SnGa$_4$In$_3$Ba$_2$ (P-4m2, no. 115)
functional: HISS
density of electronic states g(E) within roughly 0.4 eV on either side of the Fermi level: 0.274 states/eV per atom

ScCu2Si (Cmcm), neutral Si-on-Cu antisite, 32-atom cell, from the pure elements
functional: SevenNet-0 (machine-learned potential)
formation energy E$_f$: -0.3 eV

hcp Fe (P63/mmc), Ta substituting for Fe, 1 in 36
functional: r2SCAN
density of electronic states g(E) within roughly 0.4 eV on either side of the Fermi level: 0.979 states/eV per atom
spin polarization P close to the Fermi level: -68.42 %
total spin magnetic moment of the cell: 94.76 μ_B
maximum spin magnetic moment on a single atom: 2.904 μ_B

Zr$_2$Lu$_2$O$_7$(110) slab (C2/m, no. 12), 16.3 Å film
functional: r2SCAN
electron affinity χ: 2.9 eV

ScY$_3$Ca$_4$Te$_8$ (R-3m, no. 166), neutral Y self-interstitial ($\mathrm{Y_{i}}$), 32-atom cell
functional: SCAN+rVV10
density of electronic states g(E) within roughly 0.4 eV on either side of the Fermi level: 0.529 states/eV per atom

Au$_4$Mn$_3$(110) slab (I4/mmm, no. 139), 4.7 Å film
functional: PBEsol
remark: not the ground state
total magnetic moment per atom: 1.8 μB per atom

AlBr$_4$ (P-1, no. 2), neutral Li at an interstitial site ($\mathrm{Li_{i}}$), 30-atom cell
functional: PBE0-1/3
computed highest occupied to lowest unoccupied eigenvalue gap: 3.391 eV
total spin magnetic moment of the cell: 1 μ_B
maximum spin magnetic moment on a single atom: 0.378 μ_B

AlIn$_4$P$_4$Sb (I-4m2, no. 119), Ge atom occupying a P lattice site ($\mathrm{Ge_{P}}$) (next to 4 In), 1 in 12
functional: SG4
remark: doubtful: it includes the strain energy of another functional's geometry
substitution energy: 1.0 eV

delafossite InCuO$_2$, Lu atom occupying an In lattice site ($\mathrm{Lu_{In}}$), 1 in 7
functional: PBEsol0
computed maximum bandgap in the neighbourhood of the Fermi energy: 2.632 eV
computed highest occupied to lowest unoccupied eigenvalue gap: 2.632 eV

ZrYN$_2$ (R-3m, no. 166), Ti atom occupying a Zr lattice site ($\mathrm{Ti_{Zr}}$), 1 in 7
functional: r2SCAN+SOC
remark: doubtful: it includes the strain energy of another functional's geometry
substitution energy: 0.7 eV

hcp Ag (P6$_3$/mmc, no. 194), Ta substitutional ($\mathrm{Ta_{Ag}}$), 1 in 36
functional: HISS
density of electronic states g(E) within roughly 0.4 eV on either side of the Fermi level: 0.287 states/eV per atom

Ti6CoCu5 (C2/m), (001) surface, 12.6 Å film
functional: r2SCAN
remark: doubtful
electron work function: 4.1 eV

AlCu$_5$Ni$_6$ (Immm, no. 71)
functional: EAM (force field)
arithmetic mean of the Voigt and Reuss shear moduli: 60.75 GPa
Young's modulus (Voigt–Reuss–Hill average): 156.7 GPa
Poisson's ratio ν$_H$ in the Hill approximation: 0.290
longitudinal wave speed c$_L$ in a polycrystal: 4.970 km/s
polycrystalline transverse sound velocity: 2.703 km/s
θ$_D$^el: 396.6 K

YPdGe2 (Cmcm), (001) surface, 4.3 Å film
functional: SevenNet-l3i5 (machine-learned potential)
surface energy per unit area: 0.8 J m⁻²

CoTiGe$_2$(100) slab (P4/nmm, no. 129), 5.5 Å film
functional: HSE06
computed energy band gap: 0.0 eV

Pt4GaSn (P4/mmm), (101) surface, 6.8 Å film
functional: r2SCAN
nearest-neighbor distance averaged over all atoms: 2.543 Å
slab thickness between the outermost nuclei: 4.786 Å
shortest interatomic distance: 2.451 Å

Sn$_2$Cd$_2$SeS$_2$Te (P4mm, no. 99)
functional: r2SCAN
a-axis length: 4.127 Å
c-axis length: 12.02 Å
calculated density: 5.943 g cm⁻³
nearest-neighbor distance averaged over all atoms: 2.740 Å
mean bond length at the Se site for 6-fold coordination: 2.920 Å
mean bond length at the S site for 6-fold coordination: 2.949 Å

BaTiO3 (C2/c), (001) surface, 8.9 Å film
functional: PBEsol
surface energy per unit area: 0.7 J m⁻²

Zn$_2$CaRb$_2$S$_4$(010) slab (C2/m, no. 12), 7.9 Å film
functional: HSE06
computed direct gap E$_g$,dir: 2.463 eV

GeO, free-standing 2D crystal
functional: r2SCAN
a-axis length: 2.959 Å
unit-cell edge length b: 4.334 Å
thickness between the outermost atoms: 2.280 Å

TlLi$_2$AsI$_6$ (R-3, no. 148)
functional: r2SCAN
remark: doubtful
CBM effective mass: 0.55 m0

Al$_2$GaIn$_7$P$_6$As$_4$ (C2, no. 5)
functional: r2SCAN
CBM effective mass: 0.08 m0

Pd$_2$Co$_3$ (P3m1, no. 156), Fe atom occupying a Co lattice site ($\mathrm{Fe_{Co}}$) (site 6 of 6), 5.56% Fe
functional: PBEsol
a-axis length: 2.617 Å
c-axis length: 20.80 Å
average distance from the impurity site to the 12 nearest atoms: 2.617 Å
per-atom volume change ΔV/V$_0$: 0.271 %

SnSiGeSe$_6$ (C2, no. 5)
functional: PBEsol
CBM effective mass: 0.27 m0